Computed values

At the harmonic transition-state theory on r2SCAN+rVV10//rev-vdW-DF2 level, the reaction HCHO* → CH2* + O* on Mo(110) precovered with 1.1 PhMe per nm² (1.75 nm² cell) (remark: the same calculation in rev-vdW-DF2 missed its lab check on clean surfaces' barriers) shows a base-10 logarithm of the forward reaction rate constant in s⁻¹ at 200 °C of 8.7, a base-10 logarithm of the forward reaction rate constant in s⁻¹ at 300 °C of 9.5, a base-10 logarithm of the forward reaction rate constant in s⁻¹ at 400 °C of 10.1 and a log10 of the backward rate constant in site⁻¹ s⁻¹ at 300 °C and unit coverages of -6.1.
At the harmonic transition-state theory on optB88-vdW//rev-vdW-DF2 level, CH3NCH* dissociation to CH3N* + CH* on NiAl(100)-Al (remark: the same calculation in rev-vdW-DF2 missed its lab check on barriers) shows a base-10 logarithm of the forward reaction rate constant in s⁻¹ at 200 °C of 2.7, a base-10 logarithm of the forward reaction rate constant in s⁻¹ at 300 °C of 4.7, a base-10 logarithm of the forward reaction rate constant in s⁻¹ at 400 °C of 6.1 and a log10 of the backward rate constant in site⁻¹ s⁻¹ at 300 °C and unit coverages of 2.4.
At the harmonic transition-state theory on RPBE//rev-vdW-DF2 level, the reaction TiCp2* + H* → Ti(Cp)* + CpH* on Si/Ti-terminated C54-TiSi2(131) (axes a < b < c) (remark: an adsorbate's ring lies on the surface, and has nearly left its metal; only an estimate, as no saddle converged) shows a common logarithm of the rate constant of the forward reaction in s⁻¹ per site, at 200 °C and unit coverages of -5.8, a common logarithm of the rate constant of the forward reaction in s⁻¹ per site, at 300 °C and unit coverages of -2.3 and a common logarithm of the rate constant of the forward reaction in s⁻¹ per site, at 400 °C and unit coverages of 0.1.
At the harmonic transition-state theory on RPBE//rev-vdW-DF2 level, the reaction Ir(Me-amd)(CO)2* → Ir(CH3NC(CH3)NCH2)(CO)2* + H* on Ir(111) precovered with 7.4 Si per nm² (1.61 nm² cell, Me-amd: N,N'-dimethylacetamidinate) (remark: the surface itself rearranges; may be too fast, as any rise to the separated fragments isn't counted) shows a base-10 logarithm of the forward reaction rate constant in s⁻¹ at 200 °C of 1.9, a base-10 logarithm of the forward reaction rate constant in s⁻¹ at 300 °C of 3.9, a base-10 logarithm of the forward reaction rate constant in s⁻¹ at 400 °C of 5.2 and a log10 of the fraction of gas-phase collisions with the surface that lead to reaction at 300 °C of -4.6.
According to harmonic transition-state theory on r2SCAN+rVV10//rev-vdW-DF2, the reaction H2* → 2 H* on Al-terminated RuAl(100) precovered with 5.6 I per nm² (1.07 nm² cell) (remark: the same calculation in rev-vdW-DF2 missed its lab check on clean surfaces' barriers; a stray imaginary mode, so a lower structure may lie near) has a base-10 logarithm of the forward reaction rate constant in s⁻¹ at 200 °C of 0.7, a base-10 logarithm of the forward reaction rate constant in s⁻¹ at 300 °C of 2.2 and a base-10 logarithm of the forward reaction rate constant in s⁻¹ at 400 °C of 3.2.
According to harmonic transition-state theory on RPBE//rev-vdW-DF2, the formation of 2 NH2* from N2H4* on Rh(211) with acac preadsorbed at an areal density of 1.7 nm⁻² (1.78 nm² cell, acac: acetylacetonate) has a base-10 logarithm of the forward reaction rate constant in s⁻¹ at 200 °C of 11.9, a base-10 logarithm of the forward reaction rate constant in s⁻¹ at 300 °C of 12.3, a base-10 logarithm of the forward reaction rate constant in s⁻¹ at 400 °C of 12.6 and a log10 of the backward rate constant in site⁻¹ s⁻¹ at 300 °C and unit coverages of -7.5.
According to harmonic transition-state theory on optB88-vdW//rev-vdW-DF2, the reaction Ru(C2H5)Cp(CO)2* → Ru(CH3CH)Cp(CO)2* + H* on CO-precovered Ru(0001) (7.5 nm⁻²) (in-plane cell area 1.59 nm²) (remark: the same calculation in rev-vdW-DF2 missed its lab check on clean surfaces' barriers; may be too fast, as any rise to the separated fragments isn't counted) has a base-10 logarithm of the forward reaction rate constant in s⁻¹ at 200 °C of 8.8, a base-10 logarithm of the forward reaction rate constant in s⁻¹ at 300 °C of 9.5, a base-10 logarithm of the forward reaction rate constant in s⁻¹ at 400 °C of 10.0 and a base-10 logarithm of the reaction probability per incident gas molecule at 300 °C, if not blocked by the layer of 0.0.
According to harmonic transition-state theory on RPBE//rev-vdW-DF2, the reaction AlH2(acac)* → AlH(acac)* + H* on Al-terminated Ni2Al3(10-11) (acac: acetylacetonate) (remark: a bond is so stretched that an adsorbate may be little more than its pieces) has a base-10 logarithm of the forward reaction rate constant in s⁻¹ at 200 °C of 8.9, a base-10 logarithm of the forward reaction rate constant in s⁻¹ at 300 °C of 9.7 and a base-10 logarithm of the forward reaction rate constant in s⁻¹ at 400 °C of 10.3.
According to harmonic transition-state theory on RPBE//rev-vdW-DF2, I transfer to the surface (SiH2I2* → SiH2I* + I*) on the Si-terminated (112) slab of tetragonal WSi2 with a preadsorbed O layer of 12.9 atoms nm⁻² (in-plane cell area 1.24 nm²) (remark: the surface itself rearranges; it may split as it lands; may include a further rebuilding of the surface; only an estimate, as no saddle converged; the reactant is unbound in this method, so this means little) has a base-10 logarithm of the forward reaction rate constant in s⁻¹ at 200 °C of -5.7, a base-10 logarithm of the forward reaction rate constant in s⁻¹ at 300 °C of -2.4 and a base-10 logarithm of the forward reaction rate constant in s⁻¹ at 400 °C of -0.1.
At the harmonic transition-state theory on optB88-vdW//rev-vdW-DF2 level, the surface reaction CH2OH_ads → CH2_ads + OH_ads at the Co/Si-terminated (110) surface of CoSi2 (remark: the same calculation in rev-vdW-DF2 missed its lab check on barriers) shows a base-10 logarithm of the forward reaction rate constant in s⁻¹ at 200 °C of 9.6, a base-10 logarithm of the forward reaction rate constant in s⁻¹ at 300 °C of 10.2, a base-10 logarithm of the forward reaction rate constant in s⁻¹ at 400 °C of 10.7 and a log10 of the backward rate constant in site⁻¹ s⁻¹ at 300 °C and unit coverages of -3.4.
According to harmonic transition-state theory on rev-vdW-DF2, the reaction HI* + O* → OH* + I* on Al/Cu-terminated η2-CuAl(001) (axes b < c < a) (remark: this method missed its lab check on barriers) has a common logarithm of the rate constant of the forward reaction in s⁻¹ per site, at 200 °C and unit coverages of 9.7, a common logarithm of the rate constant of the forward reaction in s⁻¹ per site, at 300 °C and unit coverages of 10.3, a common logarithm of the rate constant of the forward reaction in s⁻¹ per site, at 400 °C and unit coverages of 10.7 and a log10 of the backward rate constant in site⁻¹ s⁻¹ at 300 °C and unit coverages of -2.9.
According to harmonic transition-state theory on rev-vdW-DF2, the reaction Al(MeCp)(CH3)* → Al(MeCp)* + CH3* on Al-terminated D023-ZrAl3(110) (remark: this method missed its lab check on barriers) has a base-10 logarithm of the forward reaction rate constant in s⁻¹ at 200 °C of 11.3, a base-10 logarithm of the forward reaction rate constant in s⁻¹ at 300 °C of 11.5, a base-10 logarithm of the forward reaction rate constant in s⁻¹ at 400 °C of 11.6 and a log10 of the backward rate constant in site⁻¹ s⁻¹ at 300 °C and unit coverages of 10.3.